With LAK on r2SCAN geometries, we obtain for an O atom (bonded to 2 In and 2 Ga; 2.61 Å from the defect) at an O vacancy (charge 0; the missing O was bonded to 1 In and 2 Ga; nearest metals Ga at 1.7 Å, In at 1.9 Å, Ga at 2.4 Å, In at 3.3 Å and Ga at 3.4 Å) in a-InGaZnO4 (cooling rate 3 K/ps) (remark: such values missed their lab check; a learned potential made the glass) a quadrupole coupling C_Q of ¹⁷O of -4.03 MHz.

Calculations on fcc aluminum with RPBE + Boltzmann transport with electron-phonon scattering yield a phonon-limited resistivity at 295 K of 2.55 μΩ cm and an electron mean free path at 295 K, as ρλ over the phonon-limited resistivity of 20.0 nm.